MgO(100) slab, bare before O was replaced by 2 F at 5.7 per nm², recoil ejection of F from the surface, momentum imparted along the outward normal to the topmost atom, F, held to the surface by 3 F-Mg bonds, 1.41 nm² surface cell at 0 K by r2SCAN molecular dynamics (remark: not checked against measurements) → outward E_kin of F after escape (estimate for 11.02 eV recoil) 1.36 eV